At the r²SCAN+rVV10 level, the etch step *ZnF2 + HCl(g) → *ZnF2-Cl + H (on 1 O), where Cl is shared with Zn (HCl splitting its H-Cl bond) on fluorinated wurtzite ZnO(10-10), with 11.9 F per nm² (1.34 nm² cell) (remark: the surface is metastable, as it has a lower form) shows a new Zn-Cl bond length in the product of 2.30 Å.